DFT results

Calculations on a SnSe(100) (Pnma)/rhombohedral BaNiF₆(11-20) junction with r2SCAN+rVV10 yield an ideal work of separation (W_sep) of 0.85 J/m2, a closest atomic contact across the interface of 1.96 Å and an interface dipole potential of -2.32 eV.

Calculations on the Ce(001)/Ti₂N(110) interface with r2SCAN+rVV10 yield a separation work of 2.93 J/m2, an adhesion energy Wad (capped at twice the metal's surface energy) of 2.92 J/m2, a Young–Dupré contact angle of 0 degrees and an interface spacing of 1.73 Å.

Calculations on a tetragonal AgInS₂(110)/cubic CuBr(110) junction with r2SCAN+rVV10 yield an ideal work of adhesion of 0.74 J/m2, a minimum atom–atom separation across the interface of 2.18 Å and an interface dipole energy of -0.05 eV.

Calculations on the Al₃Sc(111)/IrO₂(100) interface with r2SCAN+rVV10 (remark: the interface didn't stay intact; this method failed its lab check) yield a separation work of 5.61 J/m2, an adhesion energy Wad (capped at twice the metal's surface energy) of 3.00 J/m2 and a Young–Dupré contact angle of 0 degrees.

Calculations on a cubic La₂Hf₂O₇(110)/monoclinic InTaO₄(110) junction with r2SCAN+rVV10 yield an ideal work of separation (W_sep) of 1.59 J/m2, a closest atomic contact across the interface of 2.08 Å and an interface dipole potential of -1.13 eV.

Calculations on a tetragonal ZrAl₃(001)/orthorhombic Na₃AgO₂(001) junction with r2SCAN+rVV10 (remark: this method failed a lab check: work of separation) yield an ideal work of separation (W_sep) of 1.73 J/m2.

Calculations on a tetragonal Ga₂AsP(112) [zincblende (110)]/cubic PbSe(110) junction with r2SCAN+rVV10 yield an ideal work of separation (W_sep) of 0.40 J/m2, a closest atomic contact across the interface of 2.50 Å and an interface dipole potential of 0.58 eV.

Calculations on a rhombohedral PtTe(0001)/orthorhombic FeSe₂(010) junction with r2SCAN+rVV10 (remark: this method failed a lab check: work of separation) yield an ideal work of separation (W_sep) of 0.56 J/m2.

Calculations on a tetragonal HfO₂(100)/cubic ErNiSb(110) junction with r2SCAN+rVV10 yield an ideal work of separation (W_sep) of 2.02 J/m2, a closest atomic contact across the interface of 2.06 Å and an interface dipole potential of -1.47 eV.

Calculations on a hexagonal YSi₂(10-11)/W(110) (Im-3m) junction with r2SCAN+rVV10 yield an ideal work of separation (W_sep) of 3.77 J/m2, a closest atomic contact across the interface of 2.47 Å and a V_CPD of -0.78 eV.

With r2SCAN+rVV10, we obtain for an orthorhombic YSi(111)/orthorhombic Bi₂MoO₆(110) junction (remark: this method failed a lab check: work of separation) an ideal work of separation (W_sep) of 2.05 J/m2.

Calculations on two-layer ZrTeS with r2SCAN+rVV10 (remark: this method failed a lab check: work of separation) yield a work of adhesion (Wad) of 0.281 J/m2.

Calculations on a cubic Ar(100)/tetragonal Ca₂ZnN₂(001) junction with r2SCAN+rVV10 yield an ideal work of separation (W_sep) of 0.17 J/m2, a closest atomic contact across the interface of 3.27 Å and an interface dipole potential of -0.48 eV.

With r2SCAN+rVV10, we obtain for Cm B4C(010) on F-43m ScPdSb(110) an ideal work of separation (W_sep) of 2.81 J/m2, a closest atomic contact across the interface of 2.11 Å and an interface dipole potential of 0.31 eV.

With r2SCAN+rVV10, we obtain for Pmn21 Cu3PSe4(010) on R-3m YOF(0001) an ideal work of separation (W_sep) of 0.35 J/m2, a closest atomic contact across the interface of 3.05 Å and an interface dipole potential of -0.23 eV.

Calculations on a monoclinic ZrSe₃(001)/trigonal Te(10-10) junction with r2SCAN+rVV10 yield an ideal work of separation (W_sep) of 0.25 J/m2, a closest atomic contact across the interface of 3.57 Å and an interface dipole potential of -0.01 eV.

Calculations on a tetragonal Ga₂AsP(112) [zincblende (110)]/tetragonal CuGaSe₂(110) junction, lattice match 2 with r2SCAN+rVV10 yield an ideal work of adhesion of 1.45 J/m2, a minimum atom–atom separation across the interface of 2.21 Å and an interface dipole energy of -0.07 eV.

With r2SCAN+rVV10, we obtain for a triclinic HfZrO₄(110) [baddeleyite (110)]/trigonal Te(10-10) junction an ideal work of separation (W_sep) of 0.48 J/m2, a closest atomic contact across the interface of 2.26 Å and an interface dipole potential of -0.16 eV.

Calculations on a hexagonal WC(10-10)/cubic BeSe(110) junction with r2SCAN+rVV10 (remark: this method failed a lab check: work of separation) yield an ideal work of separation (W_sep) of 1.14 J/m2.

With r2SCAN+rVV10, we obtain for an orthorhombic Co₂Si(100)/cubic Sc₃InN(100) junction an ideal work of separation (W_sep) of 4.45 J/m2, a closest atomic contact across the interface of 1.88 Å and a V_CPD of 0.69 eV.

Calculations on Fm-3m CaS(100) on F-43m InAs(100) with r2SCAN+rVV10 yield an ideal work of separation (W_sep) of 0.46 J/m2, a closest atomic contact across the interface of 2.70 Å and an interface dipole potential of -0.94 eV.

With r2SCAN+rVV10, we obtain for R-3m Y2C(0001) on Pbcn MgNb2O6(100) (remark: this method failed a lab check: work of separation) an ideal work of separation (W_sep) of 3.38 J/m2.

With r2SCAN+rVV10, we obtain for a tetragonal Ti₃Ge(110)/rhombohedral CdCN₂(01-12) junction (remark: this method failed a lab check: work of separation) an ideal work of separation (W_sep) of 1.95 J/m2.

Calculations on Cmcm ZrSi2(010) on I4/mmm ZrAl3(001) with r2SCAN+rVV10 yield an ideal work of separation (W_sep) of 3.02 J/m2, a closest atomic contact across the interface of 2.47 Å and a V_CPD of 0.15 eV.

With r2SCAN+rVV10, we obtain for a cubic Cs₂TeBr₆(111)/hexagonal BN(0001) junction an ideal work of separation (W_sep) of 0.28 J/m2, a closest atomic contact across the interface of 3.45 Å and an interface dipole potential of 0.15 eV.

With r2SCAN+rVV10, we obtain for an orthorhombic ScAlN₂(110) [wurtzite (10-10)]/trigonal SiO₂(01-11) junction an ideal work of separation (W_sep) of 2.01 J/m2, a closest atomic contact across the interface of 1.70 Å and an interface dipole potential of -0.82 eV.

With r2SCAN+rVV10, we obtain for an orthorhombic Ba₂ZnSb₂(010)/tetragonal HfO₂(001) junction an ideal work of separation (W_sep) of 0.93 J/m2, a closest atomic contact across the interface of 2.75 Å and an interface dipole potential of -1.62 eV.

With r2SCAN+rVV10, we obtain for the Rh(111)/ZrN(001) interface a separation work of 3.78 J/m2, an adhesion energy Wad (capped at twice the metal's surface energy) of 3.78 J/m2, a Young–Dupré contact angle of 65 degrees and an interface spacing of 2.37 Å.

Calculations on Pt(111) on NaCl(110) (rock salt structure) with r2SCAN+rVV10 (remark: this method failed a lab check: a work of adhesion's change between two substrates) yield a separation work of 0.66 J/m2, an adhesion energy Wad (capped at twice the metal's surface energy) of 0.66 J/m2 and a Young–Dupré contact angle of 133 degrees.

Calculations on a hexagonal V₂AlC(0001)/trigonal Cs₂PtC₂(10-10) junction with r2SCAN+rVV10 (remark: this method failed a lab check: work of separation) yield an ideal work of separation (W_sep) of 0.42 J/m2.

Calculations on F-43m NiMnSb(110) on Cm ScAl3N4(010) [wurtzite (11-20)] with r2SCAN+rVV10 (remark: this method failed a lab check: work of separation) yield an ideal work of separation (W_sep) of 1.47 J/m2.

Calculations on the Li(110)/Mo-terminated Mo₂B(001) interface with r2SCAN+rVV10 yield a separation work of 2.20 J/m2, an adhesion energy Wad (capped at twice the metal's surface energy) of 1.10 J/m2, a Young–Dupré contact angle of 0 degrees and an interface spacing of 2.36 Å.